DFT results

Y2O3(111) (bixbyite, hydroxylated, bridging OH: 3.1 nm⁻²), surface Y atom (bonded to 5 O, and to 2 O of the adsorbate; 1.4 Å below the adsorbate-free surface's top heavy atom) beside reacted acetylacetone (enol) (split into C5H7O2 (on Y) and H (on O)), coverage 0.52 per nm² by r²SCAN ΔSCF on r²SCAN+rVV10 geometries (remark: its lab check passed, but had no case like this; its calibration, in a metal, may not carry over; other products may be lower; less sure for a transition metal in a compound) => Y 3d5/2 core-level binding energy (CLBE, from the surface's pre-adsorption vacuum level, aligned to one measured peak) 160.58 eV